RhIrMnHf (F-43m) by DFT-r2SCAN => formation enthalpy -0.87 eV atom⁻¹
AlGa3NP3 (Amm2) by SevenNet-0 (machine-learned potential) => formation enthalpy -0.37 eV atom⁻¹
TiNiSi2 (Pmn21) by DFT-r2SCAN => formation enthalpy -0.55 eV atom⁻¹
Ni5Si (Pmmn), spins ferromagnetic by DFT-r2SCAN (remark: doubtful: it includes the strain energy of another functional's geometry) => formation enthalpy -0.24 eV atom⁻¹
Pt5Cr (Cmmm) by DFT (LDA) => formation enthalpy -0.14 eV atom⁻¹
Co5Cr2Ta (Cmmm) by SOGGA => formation enthalpy 0.03 eV atom⁻¹
Fe3Al2 (Fdd2) by PET-OMat-S (machine-learned potential) => formation enthalpy -0.19 eV atom⁻¹
AsPTe3 (C2/m) by BEEF-vdW => formation enthalpy 0.13 eV atom⁻¹
Cr2Mo2C3 (C2/m) by OFR2 => formation enthalpy -0.07 eV atom⁻¹
Cu6PtNb2Ti (P4mm) by DFT (LDA) => formation enthalpy -0.08 eV atom⁻¹
ZrYSbO6 (P-31m) by DFT-PBEsol => formation enthalpy -2.73 eV atom⁻¹
PbCa2O3 (P-3m1) by SevenNet-0+D3(BJ) (machine-learned potential) => formation enthalpy -2.41 eV atom⁻¹
Hg4BeMgSe6 (P3m1) by SevenNet-0 (machine-learned potential) => formation enthalpy -0.41 eV atom⁻¹
BiSc2SbSe6 (Cm) by rVV10 => formation enthalpy -0.97 eV atom⁻¹
MgHfNi4 (F-43m) by RPA@r²SCAN => formation enthalpy -0.37 eV atom⁻¹
Cu3SiTe4 (I-42m) by PET-OMat-S (machine-learned potential) => formation enthalpy -0.11 eV atom⁻¹
CoZr3Hf3Sb2 (P-62m) by mBEEF (remark: doubtful: it includes the strain energy of another functional's geometry) => formation enthalpy -0.63 eV atom⁻¹
CdAsP (C2) by DFT (LDA) (remark: doubtful: it includes the strain energy of another functional's geometry) => formation enthalpy 0.11 eV atom⁻¹
Ir2CoGe4 (C2/m) by DFT-PBEsol => formation enthalpy -0.28 eV atom⁻¹
KCu4Bi3 (P4/mmm) by DFT-HSE06 (remark: doubtful: it includes the strain energy of another functional's geometry) => formation enthalpy -0.01 eV atom⁻¹
AuNi6Ag (P4/mmm) by DFT-PBEsol => formation enthalpy 0.15 eV atom⁻¹
AlLuB2O6 (R-3) by DFT-HSE06 => formation enthalpy -3.06 eV atom⁻¹
ZrV4Se10 (P-3m1) by rVV10 => formation enthalpy -0.74 eV atom⁻¹
LaFe2Pb (P63/mmc) by DFT-HSE06 (remark: doubtful: it includes the strain energy of another functional's geometry) => formation enthalpy 0.23 eV atom⁻¹